Calculations on a (110) surface slab of NiK2O2 (around 11 angstroms thick, outermost nickel swapped out for iron) with r2SCAN yield a largest atomic spin magnetic moment of 3.332 Bohr magnetons.